First-principles data

Q: What does r2SCAN give for a dangling bond on an N atom bonded to three Ga, near SiO2/polar-GaN interfaces (0.9 Å into the GaN from interface 2, the N face, (000-1), of GaN against SiO2, total charge +1, reaction: N-H + H on an anion → bare N + H2) (remark: one path at one site in one model; the reactants have a lower arrangement; not checked against measurements)?
A: The ΔE of the initial state vs. lone neutral DB, free H2 and one hole at E_VBM(GaN) is -4.41 eV.

Task: estimate the r2SCAN result for a gallium dangling bond back-bonded to three nitrogen atoms near the interface of Al2SiO5 with the (0001) surface of GaN (0.9 Å into the GaN from interface 1, the Ga face, (0001), of GaN against Al2SiO5, total charge +1, reaction: Ga-H + H on an anion → bare Ga + H2) (remark: one path at one site in one model; the reactants have a lower arrangement; not checked against measurements).
Answer: ΔE of the initial state vs. lone neutral DB, free H2 and one hole at E_VBM(GaN) -1.72 eV